| crystal | space group | case | method | result |
|---|---|---|---|---|
| CaGeCO | R3m | - | PBEsol | formation energy 0.0 eV/atom |
| ScGa2AlO6 | Cm | +1.5% biaxial strain in the (001) plane | LDA | lattice constant a 12.39 Å; lattice constant b 3.080 Å; lattice constant c 5.750 Å; density 4.787 g/cm³; mean distance to the nearest neighbour 1.858 Å; shortest distance from Al to its first shell of neighbours 1.892 Å |